FeCoB in Ima2, No. 46, biaxially strained by +0.75% in the (001) plane
functional: DFT-PBEsol
cell parameter a: 4.180 Å
b-axis length: 5.013 Å
c-axis lattice parameter: 4.937 Å
density ρ: 8.063 g cm⁻³
nearest-neighbor distance averaged over all atoms: 2.109 Å
minimum first-shell distance around Fe: 2.129 Å

Sr2ZrNbO6 in P4/mmm, at 12 GPa
functional: DFT-PBEsol
cell parameter a: 3.993 Å
c-axis lattice parameter: 8.002 Å
density ρ: 5.927 g cm⁻³
nearest-neighbor distance averaged over all atoms: 2.151 Å
minimum first-shell distance around Zr: 1.996 Å
longest Zr–X distance (X = first-shell neighbor): 2.039 Å

InGaP$_2$ in P3m1, No. 156, biaxially strained by +0.8% in the (0001) plane
functional: DFT-PBEsol
cell parameter a: 4.018 Å
c-axis lattice parameter: 6.570 Å
density ρ: 4.457 g cm⁻³
nearest-neighbor distance averaged over all atoms: 2.413 Å
minimum first-shell distance around Ga: 2.359 Å
longest Ga–X distance (X = first-shell neighbor): 2.430 Å

Sn$_2$Si$_3$C$_4$Ge in P3m1, No. 156, biaxially strained by -1.5% in the (0001) plane
functional: rev-vdW-DF2
cell parameter a: 3.120 Å
c-axis lattice parameter: 16.84 Å
density ρ: 5.172 g cm⁻³
nearest-neighbor distance averaged over all atoms: 2.033 Å
minimum first-shell distance around Si: 1.855 Å
longest Si–X distance (X = first-shell neighbor): 1.917 Å

SnPtS$_2$Se$_2$ in Pm, No. 6, biaxially strained by +1.5% in the (001) plane
functional: PBE+D3(BJ)
cell parameter a: 6.511 Å
b-axis length: 3.765 Å
c-axis lattice parameter: 10.49 Å
density ρ: 6.923 g cm⁻³
nearest-neighbor distance averaged over all atoms: 2.555 Å
minimum first-shell distance around Pt: 2.449 Å

NiCu5 in C2/m, -1.5% biaxial strain in the (001) plane
functional: DFT-PBEsol
cell parameter a: 4.273 Å
b-axis length: 7.414 Å
c-axis lattice parameter: 4.365 Å
density ρ: 9.534 g cm⁻³
nearest-neighbor distance averaged over all atoms: 2.463 Å
minimum first-shell distance around Ni: 2.469 Å

NbW$_2$S$_5$Se, sheet, uniaxially strained by +1.5% along a shortest lattice vector
functional: DFT-PBE
cell parameter a: 3.322 Å
b-axis length: 16.95 Å
nearest-neighbor distance averaged over all atoms: 2.436 Å
vertical distance between the top and bottom atoms: 3.282 Å
minimum first-shell distance around S: 2.406 Å
longest S–X distance (X = first-shell neighbor): 2.480 Å

Y$_2$Se$_3$ in Pnma, No. 62, biaxially strained by +1% in the (001) plane
functional: rev-vdW-DF2
cell parameter a: 11.21 Å
b-axis length: 4.045 Å
c-axis lattice parameter: 10.78 Å
density ρ: 5.632 g cm⁻³
nearest-neighbor distance averaged over all atoms: 2.904 Å
minimum first-shell distance around Y: 2.879 Å
experimental value: unstrained Y2Se3 (Fddd): density = 5.13 g/cm³

WBiI in P-6m2, at 4 GPa
functional: rev-vdW-DF2
cell parameter a: 3.342 Å
c-axis lattice parameter: 14.76 Å
density ρ: 12.09 g cm⁻³
nearest-neighbor distance averaged over all atoms: 2.844 Å
minimum first-shell distance around W: 2.808 Å
longest W–X distance (X = first-shell neighbor): 2.879 Å

SnGeSeTe in Pm
functional: r2SCAN+rVV10
cell parameter a: 4.731 Å
b-axis length: 4.104 Å
c-axis lattice parameter: 11.48 Å
density ρ: 5.931 g cm⁻³
nearest-neighbor distance averaged over all atoms: 2.674 Å
conventional unit-cell parameter β: 91.03 deg

KSbN2O8 in R-3, -1.5% biaxial strain in the (0001) plane
functional: DFT-PBE
cell parameter a: 4.542 Å
c-axis lattice parameter: 24.47 Å
density ρ: 3.611 g cm⁻³
nearest-neighbor distance averaged over all atoms: 1.548 Å
minimum first-shell distance around N: 1.247 Å
longest N–X distance (X = first-shell neighbor): 1.247 Å

P$_4$S$_5$ in P2$_1$/m, No. 11, uniaxial [001] strain of +0.75%
functional: r2SCAN+D3(BJ)
cell parameter a: 6.374 Å
b-axis length: 10.81 Å
c-axis lattice parameter: 6.648 Å
density ρ: 2.298 g cm⁻³
nearest-neighbor distance averaged over all atoms: 2.107 Å
minimum first-shell distance around S: 2.101 Å
experimental value: unstrained P4S5 (β, P21/m): density = 2.26 g/cm³ (single crystal, X-ray density, X-ray diffraction)

RuZrMo$_4$N$_6$ in P3m1, No. 156
functional: DFT-PBE
cell parameter a: 2.907 Å
c-axis lattice parameter: 17.05 Å
density ρ: 8.788 g cm⁻³
nearest-neighbor distance averaged over all atoms: 2.155 Å
minimum first-shell distance around Ru: 2.079 Å
longest Ru–X distance (X = first-shell neighbor): 2.257 Å

wurtzite GaSb
functional: DFT-PBE
cell parameter a: 4.381 Å
c-axis lattice parameter: 7.220 Å
density ρ: 5.300 g cm⁻³
nearest-neighbor distance averaged over all atoms: 2.688 Å
experimental value: GaSb (F-43m): density = 5.61 g/cm³ (300 K)

YZr$_2$Ni$_3$Al$_3$ in Imm2, No. 44, biaxially strained by +1.2% in the (001) plane
functional: DFT-PBE
cell parameter a: 7.216 Å
b-axis length: 12.23 Å
c-axis lattice parameter: 6.918 Å
density ρ: 5.746 g cm⁻³
nearest-neighbor distance averaged over all atoms: 2.602 Å
minimum first-shell distance around Ni: 2.469 Å

InGaAlP$_3$ in P3m1, No. 156, biaxially strained by +1% in the (0001) plane
functional: DFT-PBEsol
cell parameter a: 3.995 Å
c-axis lattice parameter: 9.652 Å
density ρ: 3.789 g cm⁻³
nearest-neighbor distance averaged over all atoms: 2.390 Å
minimum first-shell distance around P: 2.347 Å
longest P–X distance (X = first-shell neighbor): 2.547 Å

Ge$_4$SSe$_3$ in Pm, No. 6, biaxially strained by -2% in the (001) plane
functional: rev-vdW-DF2
cell parameter a: 4.285 Å
b-axis length: 3.765 Å
c-axis lattice parameter: 11.00 Å
density ρ: 5.234 g cm⁻³
nearest-neighbor distance averaged over all atoms: 2.533 Å
minimum first-shell distance around Ge: 2.440 Å

In$_2$O$_3$ in Pbca, No. 61
functional: DFT-r2SCAN
cell parameter a: 5.515 Å
b-axis length: 5.700 Å
c-axis lattice parameter: 15.95 Å
density ρ: 7.356 g cm⁻³
nearest-neighbor distance averaged over all atoms: 2.128 Å
minimum first-shell distance around O: 2.109 Å
experimental value: In2O3 (D5_3, Ia-3): density = 7.179 g/cm³

ZrSn$_3$S$_8$, sheet, +0.75% in-plane uniaxial strain perpendicular to the shortest lattice vector
functional: DFT-PBE
cell parameter a: 3.680 Å
b-axis length: 12.95 Å
nearest-neighbor distance averaged over all atoms: 2.579 Å
vertical distance between the top and bottom atoms: 2.994 Å
minimum first-shell distance around Zr: 2.570 Å
longest Zr–X distance (X = first-shell neighbor): 2.634 Å

PtNi$_3$Ge$_4$ in Pm, No. 6, biaxially strained by +1% in the (100) plane
functional: DFT-PBE
cell parameter a: 5.411 Å
b-axis length: 3.600 Å
c-axis lattice parameter: 6.036 Å
density ρ: 9.344 g cm⁻³
nearest-neighbor distance averaged over all atoms: 2.398 Å
minimum first-shell distance around Pt: 2.461 Å

Co$_3$PdSb$_8$ in R$\bar{3}$, No. 148
functional: DFT-PBE
cell parameter a: 9.111 Å
c-axis lattice parameter: 10.61 Å

Sn2VSe6, sheet
functional: DFT-PBE
cell parameter a: 3.665 Å
b-axis length: 20.03 Å
nearest-neighbor distance averaged over all atoms: 2.605 Å
vertical distance between the top and bottom atoms: 3.293 Å
minimum first-shell distance around Se: 2.508 Å
longest Se–X distance (X = first-shell neighbor): 2.780 Å

Sb$_2$Ge$_3$O$_9$, sheet, +0.5% in-plane uniaxial strain perpendicular to the shortest lattice vector
functional: DFT-r2SCAN
cell parameter a: 7.277 Å
b-axis length: 7.256 Å
nearest-neighbor distance averaged over all atoms: 1.775 Å
vertical distance between the top and bottom atoms: 4.803 Å
minimum first-shell distance around O: 1.744 Å
longest O–X distance (X = first-shell neighbor): 1.946 Å

Fe2Ge3Si in Fmm2
functional: DFT-PBEsol
cell parameter a: 4.844 Å
b-axis length: 8.128 Å
c-axis lattice parameter: 8.164 Å
density ρ: 7.391 g cm⁻³
nearest-neighbor distance averaged over all atoms: 2.462 Å
minimum first-shell distance around Ge: 2.478 Å